Computed values

r2SCAN predicts that tetragonal CaZrV₂O₈ (space group I-4m2) has a high-frequency dielectric constant of 4.39, a frequency of the lowest-lying optic mode at the zone centre of 88 1/cm, a highest optical phonon frequency for q → 0 including the nonanalytic term of 979 1/cm and a mean polar phonon frequency of 230 1/cm.

r2SCAN gives petedunnite (CaZnSi2O6) (space group C2/c) a high-frequency dielectric constant of 3.06, a frequency of the lowest-lying optic mode at the zone centre of 107 1/cm, a highest optical phonon frequency for q → 0 including the nonanalytic term of 1124 1/cm, a lowest polar transverse optical phonon frequency ωTO of 120 1/cm and a static birefringence of 0.425.

HSE06, on the structure from r2SCAN+U gives monoclinic MnFe₃Nb₈O₂₄ (space group P2) a high-frequency dielectric constant of 4.94.

HSE06, on the structure from r2SCAN+U gives monoclinic Na₄CoO₃ (space group Cc) a high-frequency dielectric constant of 2.90.

r2SCANh predicts that Bi4O7 (space group P-1) has a high-frequency dielectric constant of 5.59, a frequency of the lowest-lying optic mode at the zone centre of 51 1/cm and a highest optical phonon frequency for q → 0 including the nonanalytic term of 678 1/cm.

HSE06 predicts that rhombohedral Ba₂Zr₇O₁₆ (space group R-3) has a high-frequency dielectric constant of 4.29, a frequency of the lowest-lying optic mode at the zone centre of 96 1/cm and a highest optical phonon frequency for q → 0 including the nonanalytic term of 769 1/cm.

r2SCAN gives monoclinic Sn₃WO₆ (space group C2/c) a high-frequency dielectric constant of 5.32, a minimum optical vibrational frequency of 21 1/cm and a highest optical phonon frequency for q → 0 including the nonanalytic term of 914 1/cm.

HSE06, on the structure from r2SCAN+U predicts that beta-VO(SO₄) has a high-frequency dielectric constant of 3.24.

r2SCAN gives cubic pyrochlore Cd₂Nb₂O₇ a high-frequency dielectric constant of 5.84, a frequency of the lowest-lying optic mode at the zone centre of -104 1/cm and a highest optical phonon frequency for q → 0 including the nonanalytic term of 889 1/cm.

r2SCANh predicts that orthorhombic AgScSe₂ (space group P2₁2₁2₁) has a high-frequency dielectric constant of 8.66, a frequency of the lowest-lying optic mode at the zone centre of 25 1/cm and a highest optical phonon frequency for q → 0 including the nonanalytic term of 284 1/cm.

r2SCANh gives tetragonal Ba₃In₂O₆ (space group I4/mmm) a high-frequency dielectric constant of 3.99, a frequency of the lowest-lying optic mode at the zone centre of 61 1/cm and a highest optical phonon frequency for q → 0 including the nonanalytic term of 630 1/cm.

r2SCAN gives rhombohedral Y₆WO₁₂ (space group R-3) a high-frequency dielectric constant of 4.21, a frequency of the lowest-lying optic mode at the zone centre of 113 1/cm and a highest optical phonon frequency for q → 0 including the nonanalytic term of 796 1/cm.

HSE06 gives BiTiNbO6 (space group P1) a high-frequency dielectric constant of 5.01, a frequency of the lowest-lying optic mode at the zone centre of 64 1/cm and a highest optical phonon frequency for q → 0 including the nonanalytic term of 874 1/cm.

HSEsol predicts that tetragonal Rb₂CdSnS₄ (space group I-42m) has a high-frequency dielectric constant of 4.35, a frequency of the lowest-lying optic mode at the zone centre of 59 1/cm and a highest optical phonon frequency for q → 0 including the nonanalytic term of 381 1/cm.

HSE06, on the structure from r2SCAN+U predicts that MgNiSi2O6 (space group C2/c) has a high-frequency dielectric constant of 3.01.

B3LYP predicts that tetragonal Ba₂HfO₄ (space group I4/mmm) has a high-frequency dielectric constant of 3.82, a frequency of the lowest-lying optic mode at the zone centre of 81 1/cm and a highest optical phonon frequency for q → 0 including the nonanalytic term of 622 1/cm.